First-principles data

crystal; system; theory; remark; Si 2p core-level shift with respect to the mean binding energy in the silicon interior [eV]; Si 2p binding-energy shift in the initial-state approximation, referenced to the mean line inside the silicon [eV]; final-state screening component of the Si 2p XPS shift from the mean line in the bulk-like region of the Si [eV]
SiO2/Si(111) stack (structure 2); "Si atom (bonded to 4 Si at 2.35 to 2.37 Å; 1.7 Å into the Si from the interface) in a stack"; PBEsol ΔSCF on HSE06 geometries; "atoms' shifts narrowly missed their lab check; one small model of the interface; the frozen core made Si's shifts 12% too large in test molecules"; -0.16; -0.27; 0.11